Calculated properties

crystal, space group, system, method, remark, result
clean TiN(100) surface, -, "reaction RuO4 → RuO3* + O* at a full inhibitor layer of 1,3-dimethylimidazol-2-ylidene (bound by IMe → C5H7N2* + ½ H2; 3.4 per nm²), less one molecule per cell,, surface cell area 1.78 nm²", r2SCAN+rVV10, not checked against measurements; its electronic state is in doubt; other bonds change too, E(adsorbed products) − E(separated reactants) -8.97 eV
pristine α-Al2O3(0001), -, "etch step *Al + *OH + HCl(g) → *Al-Cl + H2O(g) (HCl turning OH into H2O; once the site has reacted with 1 HCl), 1.37 nm² supercell", rev-vdW-DF2//r2SCAN+rVV10, not checked against measurements; a barrierless path may exist; the barrier may be largely the molecule's release from another site, "ΔE‡ relative to the adsorbed state 0.50 eV; E_TS − E_separated reactants -0.33 eV; backward barrier from the adsorbed product state 0.62 eV; effective barrier including desorption, defined as the largest rise from any state to a later state 1.39 eV"
clean Ru(0001), -, "ordered monolayer of the phosphonic acid C8H19O3P (R-PO(OH)2 → RPO3* + H2, R = octyl), grafting density 3.97 molecules/nm², 1 per simulation cell", rev-vdW-DF2, -, number of gauche dihedrals in the tail chains 0 per cell; average number of molecule–surface bonds 3 per molecule; mean d(O_mol–Ru_surf) 2.04 Å
isolated neutral As–Br atom pair, -, "lowest-energy electronic solution found, head-on encounter, energy as E_CM", scalar-relativistic ωB97M-V, not checked against measurements, minimum approach distance at an energy of 1 eV 1.801 Å; minimum approach distance at an energy of 3 eV 1.722 Å; minimum approach distance at an energy of 10 eV 1.563 Å; minimum approach distance at an energy of 30 eV 1.350 Å; minimum approach distance at an energy of 100 eV 1.072 Å; minimum approach distance at an energy of 300 eV 0.825 Å
gaseous SiH2Br⁺, -, "singlet, cation of: bromosilyl radical", ωB97X-D3(BJ), -, central atom–ligand distance d(Si–H) 1.467 Å; d(Si–Br) 2.091 Å; angle subtended at Si by Br and H 119 degrees; θ(H–Si–H) 122 degrees
amorphous SiC:H dielectric whose H atomic fraction is 42% (represented by Si40C44H60), -, "one H2 molecule, at the migration bottleneck of one glass model, centred 1.23 Å from the nearest atom before gas insertion, tightest contact 1.76 Å from guest H to host H", r2SCAN+rVV10, the glass is a bond-switching model, length of the activated jump 6.9 Å; greatest start-to-end displacement of an atom of the glass matrix in the activated hop 0.1 Å; single-hop migration barrier from the shallower site (coarser settings) 0.44 eV; single-jump E_a from the more stable side (coarser settings) 0.47 eV
gas-phase reaction SnCl3(O2CH) → SnCl3 + O2CH, -, -, a collision-limit estimate on PBE0-D3(BJ), not checked against measurements, log10 of an upper bound on the high-pressure rate constant in s⁻¹ at 200 °C -16.4; log10 of an upper bound on the high-pressure rate constant in s⁻¹ at 300 °C -10.1; log10 of an upper bound on the high-pressure rate constant in s⁻¹ at 400 °C -5.8
"H atom transfer from adsorbed CH2NH2 to the Al-terminated RuAl(100) surface, leaving CH2NH*", -, -, harmonic transition-state theory on RPBE//rev-vdW-DF2, -, "log10 of the forward rate constant in s⁻¹ at 200 °C 2.8; log10 of the forward rate constant in s⁻¹ at 300 °C 4.6; log10 of the forward rate constant in s⁻¹ at 400 °C 5.8; 300 °C reverse rate constant per site at unit coverages, log10(k/s⁻¹) 6.3"
the reaction Ni(acac)2* + H* → Ni(acac)* + Hacac* on Si-terminated NiSi2(111), -, "Hacac: acetylacetone (enol), acac: acetylacetonate", rev-vdW-DF2, "this method missed its lab check; the path may rise further; only an estimate, as no saddle converged", activation barrier with respect to the separately adsorbed reactants 0.92 eV
isolated neutral Mn–Kr atom pair, -, "CM-frame energies, classical scattering off the repulsive wall of the lowest electronic state found", scalar-relativistic ωB97M-V, not checked against measurements, cross section for momentum transfer at an energy of 100 eV 3.98 Å²; cross section for momentum transfer at an energy of 300 eV 2.42 Å²; cross section for momentum transfer at an energy of 1000 eV 1.29 Å²; cross section for momentum transfer at an energy of 3000 eV 0.638 Å²
anion-doped polar o-Hf0.5Zr0.5O2 with 6.25% of the anion sites occupied by N and 3.12% of the O sites vacant as charge compensation, -, "0 GPa, Hf16Zr16O58N4 quasirandom supercell, single configuration, single domain, 1-axis on the long axis, 3-axis on the polarization vector as defined from cubic fluorite", DFT (PBEsol), not checked against measurements, elastic stiffness constant C44 72 GPa; elastic stiffness constant C55 74 GPa; elastic stiffness constant C66 100 GPa
amorphous Ta2O5 with 4.7 OH per nm², -, "reaction O-H* + Ru(C6H6)(chd) → O-Ru(C6H6)(chd·H)* (Ru(C6H6)(chd) = (benzene)(1,3-cyclohexadiene)ruthenium), 1.27 nm² cell", HSE06-D3(BJ)//r2SCAN+rVV10, r2SCAN+rVV10 missed its lab check on barriers; a lower path may exist; one patch of a glass that a learned potential made; the slab has a lower form, ΔE‡ (from the adsorbed state) 0.72 eV; energy of the transition state with respect to the separated reactants -0.77 eV
wurtzite zinc oxide, -, "pair made of lithium at the zinc position and gallium at the zinc position, charge 0, atom: Li with 4 O at 1.95 to 2.06 Å, part of the defect", r2SCAN meta-GGA, -, ground-state Bader charge of Li 0.86 e
Σ3 (112)[1-10] symmetric tilt grain boundary in rock-salt ZrN, -, -, RPBE, not checked against measurements, "grain-boundary energy, γ_GB 2.046 J m-2"
Pb on Se's site in free-standing monolayer 2H-WSe2, -, -, HSE06 hybrid DFT, such values missed their lab check, double acceptor level (−/2−) above E_v 2.34 eV; double acceptor level (−/2−) below E_c -0.27 eV; charge-state transition energy E(-1/-2) on the absolute vacuum scale -3.13 eV
GaF3(01-12) (6-fold coordinated site), -, "top Ga atom (originally bonded to 6 F) carrying 2 hfac (the surface has 2 F fewer), 2.01 nm² supercell", r2SCAN+rVV10, a state may be metastable, "Ga Bader charge 2.21 e; total ligand charge by Bader partitioning -1.28 e; Δz of the Ga atom (positive outward) -0.15 Å; shortest Ga-surface bond distance, d_min 1.85 Å; number of unbroken bonds between the Ga atom and the surface 4"
bond scission of adsorbed CH2CH2OH that gives CH2CHOH* and H* on copper (111), -, -, harmonic transition-state theory on RPBE//rev-vdW-DF2, -, "log10 of the forward rate constant in s⁻¹ at 200 °C 4.8; log10 of the forward rate constant in s⁻¹ at 300 °C 6.3; log10 of the forward rate constant in s⁻¹ at 400 °C 7.4; 300 °C reverse rate constant per site at unit coverages, log10(k/s⁻¹) 5.0"
MoOCl3 adsorbed on Si-terminated t-MoSi2(112), -, -, detailed balance with unit sticking on RPBE//rev-vdW-DF2, "the same calculation in rev-vdW-DF2 missed its lab check on binding energies; some starts fell apart, so it may be short-lived", log10 k_des (s⁻¹) at 200 °C 4.9; log10 k_des (s⁻¹) at 300 °C 7.4; log10 k_des (s⁻¹) at 400 °C 9.1
"SiBrI(ads) → SiBr(ads) + I(ads) on C54-TiSi2(131) (Si/Ti termination, a < b < c)", -, -, harmonic transition-state theory on rev-vdW-DF2, "this method missed its lab check on barriers; a bond is so stretched that an adsorbate may be little more than its pieces; a lower path, on which other bonds change too, may exist; the barrier may be far too high, as the path may not begin at the reactant's lowest pose; the path may not begin at the reactant's pose", log10 of the forward rate constant in s⁻¹ at 200 °C 1.6; log10 of the forward rate constant in s⁻¹ at 300 °C 3.6; log10 of the forward rate constant in s⁻¹ at 400 °C 5.0
an O vacancy near the interface of SiO2 on the polar faces of GaN, -, "1.4 Å into the amorphous SiO2 from interface 2, the N face, (000-1), of GaN against SiO2, at a site bonded to 2 Si", HSE06 hybrid DFT, one site in one model, "net magnetic moment (spin only) in charge state +1 1 μB; shortest Si···Si separation across the vacancy, charge state +1 3.59 Å; highest Hirshfeld atomic spin density, on Si, q = +1 0.47 μB"
isolated neutral C–Si atom pair, -, "lowest-energy electronic solution found, vs. two non-interacting atoms", scalar-relativistic Hartree-Fock, not checked against measurements, interaction energy at a separation of 0.7 Å 88.78 eV; interaction energy at a separation of 0.8 Å 57.75 eV; interaction energy at a separation of 0.9 Å 37.67 eV; interaction energy at a separation of 1 Å 23.70 eV; interaction energy at a separation of 1.1 Å 14.03 eV; interaction energy at a separation of 1.2 Å 7.413 eV
clean W(110), -, "C atom (bonded to 2 C and S, and to W of the surface) of intact adsorbed PhSH, areal coverage of 0.88 per square nanometer", r2SCAN ΔSCF on r2SCAN+rVV10 geometries, "not checked against measurements; at best metastable, as a reacted form is lower", "core-level C 1s binding-energy shift (relative to C bonded to 2 C and S in gaseous PhSH, after adding the adsorbate-free surface's work function) -1.54 eV; initial-state part of the C 1s shift (relative to C bonded to 2 C and S in gaseous PhSH, after adding the adsorbate-free surface's work function) 1.38 eV; final-state (screening) part of the C 1s shift (relative to C bonded to 2 C and S in gaseous PhSH, after adding the adsorbate-free surface's work function) -2.92 eV"
a-InGaZnO4 at a low density of 5.24 g/cm³, -, "Ga atom (bonded to 5 O; 2.58 Å from the defect) at interstitial H (charge +1; as a hydroxyl; nearest metals Ga at 2.5 Å, Ga at 2.6 Å, Zn at 2.6 Å, In at 2.7 Å and Ga at 2.9 Å)", LAK on r2SCAN geometries, "such values missed their lab check; a learned potential made the glass; the sign means little, as η is near 1", NQCC C_Q for Ga-71 -11.0 MHz
Rh(111) with 1.0 F per nm² on its terrace, -, "etch step *RhF + *F → RhF2(g) (the Rh is an adatom, and takes F from the terrace), 0.99 nm² cell", r2SCAN+rVV10, not checked against measurements; r2SCAN+rVV10's magnetism here may be an artefact; the open-shell product is less sure, energy change of reaction through to fully separated products 3.20 eV; desorption energy of the volatile product 3.57 eV
F on O's site in a stack of monoclinic HfO2(010) between TiN(001) electrodes, -, "7.3 Å from the electrode's outer plane at interface 1, in the monoclinic HfO2, at a site bonded to 3 Hf, 9.4×10¹³ per cm²", LAK, one site in one model, "charge state q(E_F = E_F,electrode) 1 e; electron transfer to the electrode from the defect (QTAIM/Bader), number of electrons 0.44; Bader charge on F -0.82 e"
MoP (molybdenum phosphide), #187, "one H atom captured by the P monovacancy, H coordinated by 3 Mo and 1 P", r2SCAN meta-GGA, -, "H vibrational energy ħω (lowest of three modes, frozen host lattice) 71 meV; H vibrational energy ħω (middle of three modes, frozen host lattice) 71 meV; highest of the three localised-mode energies of hydrogen (frozen host) 110 meV"
the gas-phase reaction Rh(tfac)3 + H2 → RhH(tfac)2 + Htfac, -, tfac: trifluoroacetylacetonato, transition-state theory on PBE0-D3(BJ), not checked against measurements; oxidative addition wasn't searched, common logarithm of the pseudo-unimolecular rate constant in s⁻¹ at 200 °C with the co-reactant at 100 Pa -12.3; common logarithm of the pseudo-unimolecular rate constant in s⁻¹ at 300 °C with the co-reactant at 100 Pa -9.3; common logarithm of the pseudo-unimolecular rate constant in s⁻¹ at 400 °C with the co-reactant at 100 Pa -7.2
5-layer stack of WS2 in AbA CaC BcB AbA BaB stacking, -, "stacking listed bottom to top, anions in uppercase", r2SCAN+rVV10, not checked against measurements, "V_5 − V_4 (mean electrostatic potential at each layer's atoms, layers numbered from the bottom) -7.2 mV; Δn_e transferred upwards from layer 4 to layer 5 0.10 ×10¹² cm⁻²"
"OH- and NH-terminated β-Si3N4(0001) (6.0 OH/nm², 6.0 NH/nm²)", -, "tetrakis(ethylmethylamido)hafnium adsorbed, surface cell area 1.50 nm²", HSE06-D3(BJ)//r2SCAN+rVV10, not checked against measurements; the slab has a lower form, ΔE_ads for the molecularly adsorbed state (negative = stable) -1.20 eV
a-In-Ga-Zn-O (In:Ga:Zn = 2:1:2) containing an H_i defect, -, "sample #7, 161 atoms", HISS, a learned potential made the glass; not checked against measurements, "+1/-1 charge-state transition level measured downward from the CBM (each charge at its preferred site, non-hydride configurations excluded at -1) -0.81 eV; energy of the conduction band minimum relative to the (+1/-1) transition level, between each charge state's most favourable site -0.39 eV"
TaAs (tantalum arsenide), #109, "free-standing (100) nanofilm (thickness 1.72 nm), thickness of 10 atomic planes", RPBE on rescaled r2SCAN geometries, this method missed its lab check on elements' work functions, Φ 4.55 eV
barium palladium antimonide (BaPd2Sb2), #129, after r2SCAN structural relaxation, HSE06 hybrid DFT, -, "ballistic-limit conductance per cross-sectional area, current crossing the (001) plane 0.166 ×10¹⁵ S/m²; ballistic-limit conductance per cross-sectional area, current crossing the (100) plane 0.528 ×10¹⁵ S/m²; ballistic-limit conductance per cross-sectional area, current crossing the (110) plane 0.524 ×10¹⁵ S/m²; ballistic-limit conductance per cross-sectional area, current crossing the (101) plane 0.491 ×10¹⁵ S/m²; ballistic-limit conductance per cross-sectional area, current crossing the (111) plane 0.503 ×10¹⁵ S/m²"